We ran TASK on O-vacancy defect near the interface of an amorphous La₂O₃ film on amorphous HfO₂ (layer: amorphous La₂O₃, distance from interface 2: 4.5 Å, bonded atoms: 4 La) (remark: one site in one model; shallow levels aren't counted; a lower structure may be missing) and found that its energetically favored charge state with the Fermi level at the top of the valence band of amorphous La₂O₃ is 2 e and its defect charge state with the Fermi level at the conduction band edge of amorphous La₂O₃ is 0.00 e.